DFT results

methylated amorphous SiO2 with 2.8 Si-CH3/nm² and 1.4 OH/nm² (model of SiOCH), reaction [C4H9O3P]H* + HfCl4 → [C4H9O3P]HfCl3* + HCl at a full inhibitor layer of butylphosphonic acid (bound by BuPO3H2 + OH* → PC4H10O3* + H2O; 0.7 per nm²), 1.45 nm² surface unit cell; HSE06-D3(BJ)//r²SCAN+rVV10 (remark: not checked against measurements; a chelated product may be lower; one patch of a glass that a learned potential made; the slab may have a lower form); reaction energy between isolated reactants and isolated products -0.41 eV
gas-phase dissociative electron attachment e⁻ + IrCp2 → IrCp + Cp⁻; ωB97M-V//ωB97X-D3(BJ) (remark: not checked against measurements); thermochemical threshold at 0 K 2.79 eV
SiMe4 adsorbed on bare monoclinic HfO2(-111), coverage 0.76 × 10¹⁴ cm⁻², molecular state; HSE06-D3//r²SCAN+rVV10 (remark: not checked against measurements); binding energy to the surface (negative if bound) -0.82 eV
gas-phase reaction e + S(OH) → S⁺ + OH + 2e; CCSD(T)//ωB97X-D3(BJ) (remark: not checked against measurements); thermochemical threshold at 0 K 13.45 eV
Ti(NMe2)4 adsorbed on hydroxylated anatase TiO2(001), with 4.7 terminal OH per nm², coverage 0.78 per nm², reacted: TiC8H25N4 (with H from the surface, on O); rev-vdW-DF2//r²SCAN+rVV10 (remark: not checked against measurements; the real surface's reconstruction is left out; other products may be lower); reactive adsorption energy relative to the gas-phase molecule (negative = exothermic) -1.89 eV
amorphous InGaZnO4 with a surface OH density of 6.9 nm⁻², surface Zn atom (bonded to 4 O; 2.6 Å below the adsorbate-free surface's top heavy atom) beside intact adsorbed pyridine, surface concentration Γ = 0.86 nm⁻²; HSE06 ΔSCF on r²SCAN+rVV10 geometries (remark: its lab check passed, but had no case like this; one small patch, and a learned potential made the glass; the surface is metastable, as it has a lower form; its calibration, in a metal, may not carry over; a bond of the surface opens); Zn 2p3/2 BE (vs. E_vac of the adsorbate-free surface, one-point calibration to experiment) 1025.87 eV
bare TiSi2(001) in the C54 phase, reaction HfCp2Me2 → Hf(C5H5)2Me* + Me* (with further changes of bonds; HfCp2Me2 = bis(cyclopentadienyl)dimethylhafnium), 1.57 nm² surface unit cell; RPBE//r²SCAN+rVV10 (remark: r2SCAN+rVV10 missed its lab check on barriers; a lower path may exist; the slab has a lower form); apparent barrier (transition state vs. separated reactants) 1.09 eV
AbC AbC-stacked parallel PtS2-on-HfS2 heterobilayer, stacking written from the bottom layer up, anion sites capitalized, lattice mismatch fully accommodated by strain; rev-vdW-DF2 (remark: not checked against measurements); VB edge position relative to E_vac on the upper side -6.354 eV; conduction-band minimum (CBM) measured from the upper-surface vacuum level -5.526 eV